Computed values

Q: What does HISS give for interstitial hydrogen near the interface between amorphous HfO2 and the underlying amorphous InGa3Zn2O8 (within amorphous InGa3Zn2O8, 0.2 Å off interface 1, attached to 1 O in charge state q = +1, to 1 Hf and 1 Zn in charge state q = -1) (remark: one site in one model; a metastable level in HSE06; the same calculation in HSE06 missed its lab check)?
A: The thermodynamic transition level ε(0/-1) relative to the valence band maximum of amorphous InGa3Zn2O8 is 2.79 eV.

Q: What does r2SCAN meta-GGA give for W_Ga + H near the interface of amorphous Al2O3 on amorphous InGa3Zn2O8 (at a depth of 0.6 Å in amorphous InGa3Zn2O8 from interface 1) (remark: one site in one model; a metastable level in HSE06; the glass itself may hold the carrier; the passivant doesn't stay bonded at the defect; the same calculation in HSE06 missed its lab check)?
A: The thermodynamic transition level ε(+3/+2) relative to the valence band maximum of amorphous InGa3Zn2O8 is 1.53 eV.